Crystal & Case & Functional & Remark & Result \\
\hline
In interstitial near the amorphous Al2O3/amorphous InGaZn4O7 interface & 4.5 Å into the amorphous Al2O3 from interface 2, bonded to 6 O at charge +3, bonded to 1 Al + 1 O at charge +1 & TASK & one site in one model; one charge is only metastable; the same calculation in HSE06 missed its lab check & Fermi level above the amorphous InGaZn4O7 VBM at which charge states +3 and +2 have equal formation energy 2.90 eV; Fermi level above the amorphous InGaZn4O7 VBM at which charge states +3 and +1 have equal formation energy 2.53 eV \\
In replacing Hf near the interface of an amorphous HfO2 layer on amorphous InGaZn4O7 & 0.6 Å from interface 2 in a-HfO2, coordinated by 7 O & HISS & one site in one model; involves a charge at which the stack's own anions bond to each other; not converged with the cell's size; the same calculation in HSE06 missed its lab check & Fermi level above the amorphous InGaZn4O7 VBM at which charge states +1 and -1 have equal formation energy 1.96 eV \\